transition-state theory on optB88-vdW//r²SCAN+rVV10 run on Mo(110) with a (2×1) array of threefold-coordinated O adatoms at a coverage of 0.5 ML, tetrakis(dimethylamido)hafnium adsorbed on a full inhibitor layer of butanethiol (bound by BuSH → C4H9S* + ½ H2; 5.0 per nm²), less one molecule per cell,, cell footprint 1.82 nm², gas pressure set to 10 Pa (remark: not checked against measurements; the reference layer relaxed to a lower form; with estimated vibrations) finished: log10 of the equilibrium fractional coverage by the intact molecule, ignoring reactions (250 °C) = -7.0
transition-state theory on rev-vdW-DF2//r²SCAN+rVV10 run on amorphous SiO2 with 4.1 OH/nm², tricarbonyl(trimethylenemethane)ruthenium adsorbed on a full inhibitor layer of phenylphosphonic acid (bound by PhPO3H2 + OH* → PC6H6O3* + H2O; 3.4 per nm²), cell footprint 1.45 nm², gas pressure set to 10 Pa (remark: not checked against measurements; one patch of a glass that a learned potential made; the slab has a lower form; with estimated vibrations) finished: log10 of the equilibrium fractional coverage by the intact molecule, ignoring reactions (250 °C) = -9.6